First-principles data

SiO2/Si(001) (model 2), interstitial H (charge +1; 5.4 Å into the amorphous SiO2 from the interface; nearest its centre are H at 0.0 Å, O at 1.0 Å and O at 2.1 Å) in a stack / PBEsol on HSE06 geometries (remark: atoms' shifts narrowly missed their lab check; one small model of the interface) / initial-state O 1s binding-energy shift caused by the defect (one atom 3.8 Å from the defect's centre) 0.61 eV / initial-state Si 2p binding-energy shift caused by the defect (one atom 3.9 Å from the defect's centre) 0.61 eV
atomistic model 2 of the all-amorphous SiO2-on-InGaZnO4 stack, O vacancy with added H (charge +3; 0.4 Å into the amorphous InGaZnO4 from the interface; nearest its centre are H at 0.0 Å, O at 1.0 Å and O at 1.8 Å) in a stack / PBEsol on HSE06 geometries (remark: atoms' shifts narrowly missed their lab check; one small model of the interface; includes a wider rearrangement of the stack; atoms move off their sites; the passivant doesn't stay bonded at the defect) / initial-state O 1s binding-energy shift caused by the defect (one atom 1.0 Å from the defect's centre) 1.93 eV / initial-state O 1s binding-energy shift caused by the defect (one atom 1.8 Å from the defect's centre) 1.29 eV / initial-state Si 2p binding-energy shift caused by the defect (one atom 2.2 Å from the defect's centre) 1.03 eV / initial-state O 1s binding-energy shift caused by the defect (one atom 2.6 Å from the defect's centre) 0.80 eV / initial-state In 3d binding-energy shift caused by the defect (one atom 2.7 Å from the defect's centre) 1.43 eV / initial-state In 3d binding-energy shift caused by the defect (mean over 2 atoms 3.0 Å from the defect's centre) 0.71 eV
m-HfO2(001) on a-SiO2, O vacancy with added 2 H (charge 0; 1.2 Å into the monoclinic HfO2 from the interface; nearest its centre are H at 0.8 Å, H at 1.1 Å and Hf at 1.8 Å) in a stack / PBEsol on HSE06 geometries (remark: atoms' shifts narrowly missed their lab check; one small model of the interface) / initial-state O 1s binding-energy shift caused by the defect (one atom 2.9 Å from the defect's centre) 0.02 eV / initial-state O 1s binding-energy shift caused by the defect (one atom 3.0 Å from the defect's centre) 0.03 eV / initial-state O 1s binding-energy shift caused by the defect (one atom 3.2 Å from the defect's centre, the lower in value of 2 sorts there) 0.09 eV / initial-state O 1s binding-energy shift caused by the defect (one atom 3.2 Å from the defect's centre, the higher in value of 2 sorts there) 0.16 eV / initial-state O 1s binding-energy shift caused by the defect (one atom 3.3 Å from the defect's centre, the lower in value of 2 sorts there) -0.18 eV / initial-state O 1s binding-energy shift caused by the defect (mean over 2 atoms 3.3 Å from the defect's centre, the higher in value of 2 sorts there) 0.00 eV
SiO2 on the polar faces of GaN, interstitial H (charge +1; 3.6 Å into the amorphous SiO2 from the interface at the N face (000-1) of GaN; nearest its centre are H at 0.0 Å, O at 1.0 Å and O at 1.8 Å) in a stack / PBEsol on HSE06 geometries (remark: atoms' shifts narrowly missed their lab check; one small model of the interface) / initial-state O 1s binding-energy shift caused by the defect (one atom 3.4 Å from the defect's centre, the lower in value of 2 sorts there) 0.64 eV / initial-state O 1s binding-energy shift caused by the defect (one atom 3.4 Å from the defect's centre, the higher in value of 2 sorts there) 0.82 eV / initial-state O 1s binding-energy shift caused by the defect (one atom 3.5 Å from the defect's centre) 0.44 eV
SiO2/Si0.75Ge0.25(001) system with the in-plane lattice parameter fixed to that of Si, Si dangling bond (backed by three O) (charge 0; spin moment 1 μB; 3.6 Å into the amorphous SiO2 from the interface; nearest its centre are Si at 0.0 Å, O at 1.6 Å and O at 1.6 Å) in a stack / PBEsol on HSE06 geometries (remark: atoms' shifts narrowly missed their lab check; one small model of the interface; the alloy is an ordered stand-in) / initial-state O 1s binding-energy shift caused by the defect (one atom 3.6 Å from the defect's centre) 0.01 eV / initial-state O 1s binding-energy shift caused by the defect (one atom 3.9 Å from the defect's centre) 0.02 eV / initial-state O 1s binding-energy shift caused by the defect (mean over 3 atoms 4.0 Å from the defect's centre) 0.01 eV / initial-state O 1s binding-energy shift caused by the defect (mean over 2 atoms 4.1 Å from the defect's centre) 0.00 eV / initial-state O 1s binding-energy shift caused by the defect (mean over 2 atoms 4.2 Å from the defect's centre) 0.01 eV
bilayer of a-Al2O3 on top of a-InGa3Zn2O8, interstitial H (charge +1; 0.7 Å into the amorphous InGa3Zn2O8 from the interface; nearest its centre are H at 0.0 Å, O at 1.0 Å and O at 2.0 Å) in a stack / PBEsol on HSE06 geometries (remark: atoms' shifts narrowly missed their lab check; one small model of the interface; includes a wider rearrangement of the stack) / initial-state O 1s binding-energy shift caused by the defect (one atom 1.0 Å from the defect's centre) 0.62 eV / initial-state O 1s binding-energy shift caused by the defect (one atom 2.0 Å from the defect's centre) 0.56 eV / initial-state Ga 2p binding-energy shift caused by the defect (one atom 2.4 Å from the defect's centre) 0.46 eV / initial-state Ga 2p binding-energy shift caused by the defect (one atom 2.5 Å from the defect's centre) 0.02 eV / initial-state O 1s binding-energy shift caused by the defect (one atom 2.7 Å from the defect's centre) 0.06 eV / initial-state Al 2p binding-energy shift caused by the defect (one atom 2.8 Å from the defect's centre) 0.26 eV
metal-insulator-metal stack (amorphous HfO2, TiN(001) electrodes, O excess of 5.2 atoms/nm²), interstitial B (2.4 Å into the amorphous HfO2 from the electrode's outer plane; nearest its centre are B at 0.0 Å, O at 1.4 Å and O at 1.4 Å) in a stack / PBEsol on r²SCAN geometries (remark: atoms' shifts narrowly missed their lab check; one small model of the interface; the stack has a lower, rebuilt form; includes a wider rearrangement of the stack) / initial-state O 1s binding-energy shift caused by the defect (one atom 1.4 Å from the defect's centre, the 3rd highest in value of 3 sorts there) 0.47 eV / initial-state O 1s binding-energy shift caused by the defect (one atom 1.4 Å from the defect's centre, the 2nd highest in value of 3 sorts there) 0.75 eV / initial-state O 1s binding-energy shift caused by the defect (one atom 1.4 Å from the defect's centre, the highest in value of 3 sorts there) 0.82 eV / initial-state O 1s binding-energy shift caused by the defect (one atom 2.7 Å from the defect's centre) 0.38 eV / initial-state N 1s binding-energy shift caused by the defect (one atom 2.8 Å from the defect's centre) 0.11 eV / initial-state Hf 4f binding-energy shift caused by the defect (one atom 2.9 Å from the defect's centre) 0.35 eV
SiO2 on the {0001} faces of 4H-SiC, interstitial H (charge +1; 3.8 Å into the amorphous SiO2 from the interface at the Si face (0001) of 4H-SiC; nearest its centre are H at 0.0 Å, O at 1.0 Å and H at 2.0 Å) in a stack / PBEsol on HSE06 geometries (remark: atoms' shifts narrowly missed their lab check; one small model of the interface; a bond of the stack has broken) / initial-state O 1s binding-energy shift caused by the defect (one atom 3.5 Å from the defect's centre, the lower in value of 2 sorts there) 0.59 eV / initial-state O 1s binding-energy shift caused by the defect (one atom 3.5 Å from the defect's centre, the higher in value of 2 sorts there) 0.78 eV
amorphous ZrO2 on amorphous Al2O3, O vacancy (charge 0; 5.2 Å into the amorphous Al2O3 from the interface; nearest its centre are Al at 1.5 Å, Al at 1.8 Å and Al at 2.2 Å) in a stack / PBEsol on HSE06 geometries (remark: atoms' shifts narrowly missed their lab check; one small model of the interface) / initial-state O 1s binding-energy shift caused by the defect (one atom 2.6 Å from the defect's centre) 0.77 eV / initial-state O 1s binding-energy shift caused by the defect (mean over 2 atoms 2.7 Å from the defect's centre) -0.15 eV / initial-state O 1s binding-energy shift caused by the defect (one atom 3.0 Å from the defect's centre) -0.35 eV / initial-state O 1s binding-energy shift caused by the defect (one atom 3.1 Å from the defect's centre) -0.10 eV / initial-state Al 2p binding-energy shift caused by the defect (one atom 3.2 Å from the defect's centre) 0.29 eV / initial-state O 1s binding-energy shift caused by the defect (one atom 3.4 Å from the defect's centre, the lower in value of 2 sorts there) -0.01 eV
bilayer of a-Al2O3 on top of a-SiO2, O vacancy (charge 0; 0.6 Å into the amorphous Al2O3 from the interface; nearest its centre are Si at 1.5 Å, Al at 1.6 Å and O at 2.5 Å) in a stack / PBEsol on HSE06 geometries (remark: atoms' shifts narrowly missed their lab check; one small model of the interface) / initial-state O 1s binding-energy shift caused by the defect (one atom 2.7 Å from the defect's centre, the highest in value of 3 sorts there) 0.29 eV / initial-state O 1s binding-energy shift caused by the defect (mean over 2 atoms 2.8 Å from the defect's centre) -0.09 eV / initial-state O 1s binding-energy shift caused by the defect (one atom 3.0 Å from the defect's centre) 0.18 eV / initial-state Si 2p binding-energy shift caused by the defect (one atom 3.1 Å from the defect's centre) 0.12 eV / initial-state Al 2p binding-energy shift caused by the defect (one atom 3.4 Å from the defect's centre) -0.08 eV / initial-state O 1s binding-energy shift caused by the defect (one atom 3.6 Å from the defect's centre) 0.05 eV
bilayer of a-Al2O3 on top of a-In3GaZn2O8, O vacancy (charge 0; 2.8 Å into the amorphous In3GaZn2O8 from the interface; nearest its centre are Zn at 1.5 Å, In at 2.2 Å and Zn at 2.4 Å) in a stack / PBEsol on HSE06 geometries (remark: atoms' shifts narrowly missed their lab check; one small model of the interface; includes a wider rearrangement of the stack) / initial-state O 1s binding-energy shift caused by the defect (one atom 3.5 Å from the defect's centre, the lower in value of 2 sorts there) -0.15 eV / initial-state O 1s binding-energy shift caused by the defect (one atom 3.5 Å from the defect's centre, the higher in value of 2 sorts there) 0.09 eV / initial-state In 3d binding-energy shift caused by the defect (one atom 3.7 Å from the defect's centre) -0.16 eV / initial-state O 1s binding-energy shift caused by the defect (one atom 3.7 Å from the defect's centre) -0.39 eV / initial-state O 1s binding-energy shift caused by the defect (one atom 3.8 Å from the defect's centre) -0.18 eV
amorphous Al2O3 between TiN(001) electrodes with 5.2 more O per nm², N vacancy (in the electrode's outer plane; nearest its centre are O at 0.1 Å, Ti at 2.1 Å and Ti at 2.2 Å) in a stack / PBEsol on r²SCAN geometries (remark: atoms' shifts narrowly missed their lab check; one small model of the interface; the stack has a lower, rebuilt form; includes a wider rearrangement of the stack; atoms move off their sites) / initial-state O 1s binding-energy shift caused by the defect (one atom 3.0 Å from the defect's centre, the lower in value of 2 sorts there) 0.20 eV / initial-state O 1s binding-energy shift caused by the defect (one atom 3.0 Å from the defect's centre, the higher in value of 2 sorts there) 1.90 eV